Simulation summary

crystal	space group	functional	volume [A^3/atom]
In4GaBAl2Sb8	Cm	MACE-MPA-0 (machine-learned potential)	31.4